Simulation summary

Calculations on B_i in Mg2Ag3Ga intermetallic [#65] with r²SCAN yield a binding energy of one added B atom of -1.97 eV, a volume that one added B atom takes up of 11.5 Å³ and a change of the cell's net moment with one B atom added of 0.00 μB.
With the study of doping limits (r2SCAN+rVV10, against HSE06's band edges), we obtain for AlSb [F-43m] a n-type doping limit below the conduction-band bottom of 0.00 eV.